DFT results

CH3CHCH* dissociation to CH2CHCH* and H* on C54-phase TiSi2(131) with mixed Si/Ti termination (indexed with a < b < c) | optB88-vdW//rev-vdW-DF2 (remark: the same calculation in rev-vdW-DF2 missed its lab check) | reaction barrier measured from the adsorbed reactant: 0.34 eV
decomposition of surface-bound CH2CHC to surface-bound CHCHC and hydrogen adatom on Mo(110) | rev-vdW-DF2 (remark: this method missed its lab check) | reaction barrier measured from the adsorbed reactant: 0.44 eV
H transfer from adsorbed NH3 to the surface, leaving adsorbed NH2, on Ir(111) already bearing 1.2 MeCp ligands per square nanometer, lateral cell area: 1.61 nm² | r2SCAN+rVV10//rev-vdW-DF2 (remark: the same calculation in rev-vdW-DF2 missed its lab check on clean surfaces' barriers) | reaction barrier measured from the adsorbed reactant: 1.33 eV | reverse activation barrier from the separately adsorbed products: 1.02 eV
the reaction cyclo[CCHCHCHCH]* → cyclo[CCCHCHCH]* + H* on Mo/Si-terminated tetragonal MoSi2(110) | r2SCAN+rVV10//rev-vdW-DF2 (remark: the same calculation in rev-vdW-DF2 missed its lab check) | reaction barrier measured from the adsorbed reactant: 0.55 eV